Calculated properties

formula, symmetry, system, functional, remark, result
monoclinic HfO2, P21/c, "hafnium-site bismuth, charge +1, atom: Hf with 7 O at 2.04 to 2.28 Å, 3.5 Å from the defect", PBEsol ΔSCF on r2SCAN geometries, "such values missed their lab check, which had only other elements; the frozen core may make Hf's shifts 10 to 20% too large", "EB(Hf 4f) − EB(Hf 4f, perfect crystal) 0.22 eV"
pristine AlN (10-10) facet, -, "surface Al atom (bonded to 3 N, and to C of the adsorbate; 0.1 Å above the adsorbate-free surface's top heavy atom; one of 2 alike) beside reacted GaMe3 (split into CH3Ga (on Al and N) and 2 × CH3 (on Al)), coverage 1.08 per nm²", PBEsol ΔSCF on r2SCAN+rVV10 geometries, "its lab check passed, but had no case like this; its calibration, in a metal, may not carry over; other products may be lower", "Al 2p3/2 core ionization energy (relative to the vacuum level of the surface with no adsorbate, calibrated using one experimental peak) 77.44 eV"
O-deficient site (V_O) with added F close to the a-HfO2/a-InGaZnO4 interface, -, 0.0 Å into the amorphous HfO2 from interface 1, HSE06, one site in one model; includes a wider rearrangement of the stack; not checked against measurements, "energy released on binding a free F atom, with the defect in charge state +1 both before and after 5.90 eV"
a 5-layer stack of BN in Ab Ca Ab Ca Ab stacking, -, "sites lettered from the bottom, anions in capitals", r2SCAN+rVV10, not checked against measurements, "difference in mean electrostatic potential at the atomic sites (layer 5 minus layer 4, counted from the bottom) 90.2 mV; charge transfer (CT) in electrons from lower layer 4 to upper layer 5 -2.98 ×10¹² cm⁻²"
gas-phase dissociation ZnH(tBu) → Zn(tBu) + H, -, -, PBE0-D3(BJ)//ωB97X-D3(BJ), not checked against measurements, bond dissociation energy D_0 3.02 eV
activated complex through which TiF4 and AlH3 exchange ligands in the gas phase to form TiHF3 and AlH2F, -, "singlet path, step 2 of 2", ωB97X-D3(BJ), -, aluminum–fluorine distance for the bond that the reaction forms 1.67 Å; Mayer bond index of the Al-F bond that the reaction creates 1.02
bare amorphous InGaZnO4, -, "surface Zn atom (bonded to 3 O, and to Cl of the adsorbate; 1.7 Å below the adsorbate-free surface's top heavy atom) beside reacted Si2Cl6 (split into Cl5Si2 (on O and Zn) and Cl (on Ga)), coverage 0.86 per nm²", PBEsol ΔSCF on r2SCAN+rVV10 geometries, "its lab check passed, but had no case like this; one small patch, and a learned potential made the glass; other products may be lower", zinc 2p3/2 core-electron binding energy shift (ΔCEBE) from the same level in the substrate 0.49 eV
reaction SiClOH* → OH* + SiCl* on Mo/Si-terminated tetragonal MoSi2(110), -, -, harmonic transition-state theory on r2SCAN+rVV10//rev-vdW-DF2, the same calculation in rev-vdW-DF2 missed its lab check on barriers, "log10 of the forward rate constant in s⁻¹ at 200 °C 2.7; log10 of the forward rate constant in s⁻¹ at 300 °C 4.3; log10 of the forward rate constant in s⁻¹ at 400 °C 5.4; log10 of the reverse rate constant in s⁻¹ at 300 °C, per site at unit coverages 5.5"
dissociation of adsorbed MoO2F2 into adsorbed MoO2F and F on H-precovered Mo(110) (10.7 H atoms per nm²), -, 1.12 nm² cell, harmonic transition-state theory on rev-vdW-DF2, "this method missed its lab check on clean surfaces' barriers; may be too fast, as any rise to the separated fragments isn't counted", log10 of the forward rate constant in s⁻¹ at 200 °C 8.5; log10 of the forward rate constant in s⁻¹ at 300 °C 9.3; log10 of the forward rate constant in s⁻¹ at 400 °C 9.9; decadic logarithm of the reactive sticking coefficient at 300 °C in the absence of blocking by the layer 0.0
aqueous complexation of [Sn(H2O)5]²⁺ by C2H3N3 yielding [Sn(C2H3N3)(H2O)3]²⁺ + 2 H2O, -, "ligand, in any protonation state: 1,2,4-triazole", ωB97M-V/SMD//B3LYP-D4 with 12 explicit outer waters plus a DLPNO-CCSD(T) correction found without them, the same calculation in ωB97M-V/SMD missed its lab check; the method's mean absolute error on like measurements is 2.3 log units, binding constant expressed as log10 K at 25 °C 2.5
"antipolar orthorhombic (Pbca) HfO2 with Y on 6.25% of the cation sites and compensating vacancies on 1.56% of the O sites, with the dopants filling adjacent cation planes in turn, normal to the polar phase's b axis", -, "stress-free, Hf30Y2O63 cell", LDA, not checked against measurements, energy relative to the polar o-phase (Pca2_1) -15.6 meV per formula unit
gas-phase dipolar dissociation e⁻ + InH3(PH3) → InH3⁻ + PH3⁺ + e⁻, -, -, ωB97M-V//ωB97X-D3(BJ), not checked against measurements, thermochemical reaction threshold ΔE(0 K) 9.70 eV
"Rh(C2H4)2(a) → Rh(C2H4)(a) + C2H4(a), RhAl(110), Al/Rh termination", -, -, harmonic transition-state theory on RPBE//rev-vdW-DF2, -, "log10 of the forward rate constant in s⁻¹ at 200 °C 1.7; log10 of the forward rate constant in s⁻¹ at 300 °C 3.6; log10 of the forward rate constant in s⁻¹ at 400 °C 4.9; log10 of the reverse rate constant in s⁻¹ at 300 °C, per site at unit coverages 2.7"
CaF2, Fm-3m, titanium interstitial defect, r2SCAN, the spin is unsure; a lower state may be missing, N_unpaired (q = +2) 2; N_unpaired (q = +1) 1; N_unpaired (q = 0) 0.0; Ti local moment for q = +2 (PAW sphere) 1.68 Bohr magnetons; Ti local moment for q = +1 (PAW sphere) 0.83 Bohr magnetons
Mo(C6H6)⁻ formation through loss of neutral C6H6 in DEA to gaseous Mo(C6H6)2, -, -, r2SCAN-D4//ωB97X-D3(BJ), not checked against measurements, thermochemical reaction threshold ΔE(0 K) 2.94 eV
Ta3AlC2, P63/mmc, r2SCAN structure, r2SCAN + spin-orbit coupling + Boltzmann transport with a constant relaxation time, the same calculation in r2SCAN missed its lab check on Hall coefficients for a constant mean free path, "ordinary low-field Hall coefficient RH for B ∥ a at 295 K (negative for electrons) 27.4 ×10⁻¹⁰ m³/C; low-field ordinary Hall coefficient RH at 295 K for B ∥ c -126 ×10⁻¹⁰ m³/C; ordinary ⟨RH⟩ (295 K, B → 0, orientation average) -23.8 ×10⁻¹⁰ m³/C"